First-principles data

At the DFT (PBEsol) level, neutral V_Cu (site 1 of 2) in Zr₄FeCu₃ in P4/mmm (32-atom cell, from the pure elements) shows a defect formation energy of 1.2 eV. According to r2SCAN meta-GGA, a neutral Mn-on-Pd antisite (site 5 of 5) in Mn3Pd12Sb in P4/mmm (32-atom cell) has a density of states within about 0.4 eV of the Fermi level of 0.596 states/eV per atom, a spin polarisation near the Fermi level of -13.70 %, a net spin moment of the cell of 34.16 μB and a largest spin moment on one atom of 4.292 μB. At the HSE06 hybrid DFT level, the (001) facet of SrNbO₃ in Pnma (8.5 Å film) (remark: doubtful: it includes the strain energy of another functional's geometry) shows a surface energy of 1.3 J/m2. At the SOGGA11 level, neutral V_O (next to 2 Ta) in K₃TiTa₂O₉ in P-3m1 (30-atom cell, from the pure elements) (remark: doubtful: it includes the strain energy of another functional's geometry) shows a defect formation energy of -0.2 eV. According to DFT (PBEsol), the (10-10) facet of UBi₂O₆ in P-3m1 (10.0 Å film) has a surface energy of 0.9 J/m2. At the DFT (PBEsol) level, the (110) facet of MoMn₂Al in P4/mmm (4.2 Å film) (remark: doubtful) shows a work function of 4.8 eV. At the HSE06@PBE level, a freestanding sheet of ordered SnS₀.₅Se₀.₅ in Pmc2₁ (1 layer) shows an ionization energy of 4.8 eV. At the DFT (PBEsol) level, Ge₃SeTe₂ in P3m1 shows a shear modulus (Hill average) of 33.57 GPa, a Young's modulus (Hill average) of 81.53 GPa, an elastic constant C11 of 111.7 GPa, an elastic constant C12 of 22.65 GPa and an elastic constant C13 of 28.78 GPa.